1. L12 Cu3Al [Pm-3m]: PBE DOS within ~0.2 eV of EF 0.304 states/eV per atom, Fermi velocity averaged over the Fermi surface 10.71 10⁵ m/s, G_Hill 46.10 GPa, E_VRH 123.9 GPa, stiffness matrix element C11 156.2 GPa, stiffness matrix element C12 119.6 GPa [experiment: Cu3Al (bcc, Im-3m): Young's modulus 81.4 GPa (polycrystal, 873 K)]
2. tetragonal BaTiO3 [P4mm]: GW (G₀W₀@LDA) calculated Eg 3.39 eV [experiment: band gap 3.3 eV (n-type)]